Computed values

formula	system	functional	remark	result
NH3-assisted hydrolysis of the Si–N bond in the silicon nitride cluster model Si(NHSiH3)(NH2)2-NH2 in aqueous solution	extra explicit waters: 3, etchant: 1 M, mechanism: associative, path: alternative to the lowest found	ωB97M-V/SMD//B3LYP-D4	this method missed its lab check; ωB97M-V's Si-N barriers are far below those from measured etch rates	Δ‡G at 25 °C (greatest increase from the reactants or any preceding local minimum) 69.3 kJ/mol
In adatom on bare AlN(10-10)	-	transition-state theory on PBEsol with r²SCAN+rVV10's prefactor	the same calculation in r2SCAN+rVV10 missed its lab check on barriers	jump rate per path along the easiest diffusion direction at 25 °C 6.9e+10 s⁻¹
Rh-doped stepped Ru(10-15) (one dopant atom on the Ru site 2.3 Å below the surface)	-	r²SCAN+rVV10 on rescaled rev-vdW-DF2 geometries	the same calculation in rev-vdW-DF2 missed its lab check on pure metals	reaction energy ΔE for host + Rh(s) → Rh-substituted host + Ru(s) 0.13 eV; segregation energy relative to the equivalent site 3.9 Å below the surface (negative if this site is favored) 0.15 eV
gaseous B(tBu)Cl2	name: (tert-butyl)dichloroborane	G0W0@ωB97X-D3(BJ)//ωB97X-D3(BJ)	not checked against measurements	vertical ionization energy from occupied level 14 (counted from the HOMO, degenerate levels as one) 22.5 eV; vertical ionization energy from occupied level 15 (counted from the HOMO, degenerate levels as one) 25.3 eV; vertical ionization energy from occupied level 16 (counted from the HOMO, degenerate levels as one) 25.5 eV; vertical ionization energy from occupied level 17 (counted from the HOMO, degenerate levels as one) 26.4 eV